DFT results

Within transition-state theory on HSE06-D3(BJ)//r2SCAN+rVV10, the reaction O-[C3H9Si]* + Cu(hfac)2 → O-Cu(hfac)* + [C3H9Si]hfac (Cu(hfac)2 = bis(hexafluoroacetylacetonato)copper) at a full inhibitor layer of (dimethylamino)trimethylsilane (bound by SiMe3(NMe2) + H* → SiC3H9* + C2H7N; 2.8 per nm²) on amorphous SiO2 with 4.1 OH per nm² (1.45 nm² cell, gas at 10 Pa) (remark: not checked against measurements; crowded by its periodic images; one patch of a glass that a learned potential made; the slab has a lower form; with estimated vibrations) is found to have a log10 of the rate constant of the reaction from the adsorbed state in s⁻¹ (250 °C) of -14.8.

The reaction Si2H6 → SiH2(SiH3)* + H* on OH-terminated amorphous HfO2 (6.7 OH nm⁻²) (1.19 nm² cell, gas at 10 Pa) was studied in transition-state theory on ωB97M-V//r2SCAN+rVV10 (remark: r2SCAN+rVV10 missed its lab check on sticking probabilities; a lower path may exist; one patch of a glass that a learned potential made; other bonds change too; the saddle may be that of another motion; with estimated vibrations), where its log10 of the rate constant of the reaction from the adsorbed state in s⁻¹ (250 °C) equals 0.4.